{"compound": "In4AlPSb4", "space_group": "R3m", "system": "same cell size and shape as Ga4AlPSb4", "method": "HISS", "remark": "doubtful", "calculated electronic band gap [eV]": 0.58}